compound, symmetry, theory, remark, top optical phonon [cm⁻¹]
Au4BN2Cl, "P4/mmm, no. 123", PET-OMAD-S (machine-learned potential), without LO-TO splitting, 1437